LDA predicts that Ge substituting for Ga (GeGa) in Al4AsGa2Sb5 (Pmm2) (substituted fraction x = 1/8) (remark: doubtful: it includes the strain energy of another functional's geometry) has a substitutional energy of 1.1 eV.